Computed values

DFT-HSE06 gives a complex of a substitutional Sc impurity at the Hf site and an O vacancy in monoclinic HfO<sub>2</sub> (O site with 3 Hf ligands, mean bond length 2.08 Å, net spin moment 0 μB when the charge is +1 and 1 μB when it is 0, metastable geometry at charge 0) (remark: such values missed their lab check) a reorganization energy in charge state +1, from the optimized geometry of charge state 0 of 1.29 eV, a Huang–Rhys S of the final charge state +1 after a vertical transition at the geometry of charge state 0 of 40, an effective phonon energy ħΩ in charge state +1, along the +1/0 configuration coordinate of 28 meV, a reorganization energy in charge state 0, from the optimized geometry of charge state +1 of 1.26 eV, a Huang–Rhys S of the final charge state 0 after a vertical transition at the geometry of charge state +1 of 37 and an effective phonon energy ħΩ in charge state 0, along the +1/0 configuration coordinate of 29 meV.